Ti6Ga2P (P-62m), Al substituting for Ga, 1 in 6; DFT-PBEsol; DOS near EF (about ±0.4 eV): 0.976 states/eV per atom
Au3Pd4Y (Pmma); HISS; DOS near EF (about ±0.4 eV): 0.224 states/eV per atom
CuCo3LaC (P6/mmm); r2SCAN+SOC; DOS near EF (about ±0.4 eV): 0.713 states/eV per atom
MoTiS2Te2 (P-6m2); DFT (LDA); DOS near EF (about ±0.4 eV): 0.640 states/eV per atom
Ga6Au6NiCo2 (R3); BEEF-vdW; DOS near EF (about ±0.4 eV): 0.596 states/eV per atom
Al2CuZr (P4/mmm), neutral interstitial C (C_i), 32-atom cell; r2SCAN+SOC; DOS near EF (about ±0.4 eV): 0.338 states/eV per atom
Nb2RhAl3 (P63/mmc); DFT (LDA); DOS near EF (about ±0.4 eV): 0.585 states/eV per atom
Nb3WS8 (Cm), Sc substituting for Nb (site 3 of 3), 1 in 12; DFT-HSE06; DOS near EF (about ±0.4 eV): 0.371 states/eV per atom
VCo6Ge6 (P6/mmm); DFT-PBEsol; DOS near EF (about ±0.4 eV): 0.849 states/eV per atom; near-EF spin polarization: 4.43 %; largest local magnetic moment (spin contribution): 0.789 μB
palladosilicide (palladium silicide), Re-for-Si substitution (Re_Si) (site 2 of 2), 16.7% Re; HSE12s; DOS near EF (about ±0.4 eV): 0.276 states/eV per atom
WTa3Ca3N8 (R-3m), C-for-N substitution (C_N) (6-fold site), 1 in 16; DFT-r2SCAN; DOS near EF (about ±0.4 eV): 0.349 states/eV per atom
Hf6TiN7 (I4/mmm); r2SCAN+SOC; DOS near EF (about ±0.4 eV): 0.327 states/eV per atom